Q: What does PBEsol give for neutral V_{W} (site 1 of 3) in Ta-Nb-W compound TaNbW6 in P4/mmm (32-atom cell, from the pure elements)?
A: The formation energy E_f is 5.45 eV.

Task: estimate the PBEsol result for the Sr-Mg-Pt-In compound SrMg2PtIn in I4mm.
Answer: atomic volume 24.2 Å^3/atom

Task: estimate the PBEsol result for the (11-20) surface of vanadium zinc nitride (V2ZnN) in R-3m (4.3 Å film).
Answer: density of electronic states g(E) within roughly 0.2 eV on either side of the Fermi level 0.816 states/eV per atom

Q: What does r²SCAN+rVV10 give for the (100) surface of tetragonal Sr2CoWO6 (8.3 Å film) (remark: not the ground state)?
A: The γ_surf is 1.46 J m-2.

Task: estimate the HISS result for FeC6N6H8O2 in C2/m.
Answer: calculated electronic gap between occupied and empty levels 4.551 eV and maximum local spin moment 3.626 μ_B

Q: What does MACE-MPA-0+D3(BJ) (machine-learned potential) give for Zr2O2TeS in Imma?
A: The highest zone-center phonon frequency of the computed cell is 610.6 cm-1.

Task: estimate the HISS result for the Y-Ir-Pd-Ga compound Y2Ir3PdGa4 in C222.
Answer: density of electronic states g(E) within roughly 0.4 eV on either side of the Fermi level 0.405 states/eV per atom

Q: What does MS2 give for a (11-20)-oriented film of lithium bromide (LiBr) (about 8 Å thick, with Cl for the outermost Br)?
A: The calculated direct band gap is 6.068 eV.

Q: What does r2SCAN give for Ti_{Mn} in Sc-Mn-Pd compound ScMnPd6 in P4/mmm (1 in 4)?
A: The length of lattice vector a is 3.942 angstrom, the length of lattice vector c is 7.900 angstrom, the average distance from the dopant site to its 12 nearest neighbors is 2.755 angstrom and the change in average atomic volume is -0.086 %.

Task: estimate the HSE06 result for the Cu-Ir-In compound CuIrIn4 in P4/mmm.
Answer: density of electronic states g(E) within roughly 0.4 eV on either side of the Fermi level 0.344 states/eV per atom

Q: What does r2SCAN give for the (001) surface of lanthanum zinc oxide (La4Zn2O) in I4/mmm (21.8 Å film)?
A: The E_vac − E_F is 2.06 eV.

Q: What does r2SCAN give for Po_{S} in Cd4SSeTe2 in I-42m (1 in 4)?
A: The length of lattice vector a is 6.355 angstrom, the length of lattice vector c is 12.59 angstrom, the average distance from the dopant site to its 4 nearest neighbors is 2.880 angstrom and the change in average atomic volume is 2.518 %.